Calculated properties

cubic Rh<sub>3</sub>Ga in Pm-3m, #221 by DFT-LDA → bulk modulus 264 GPa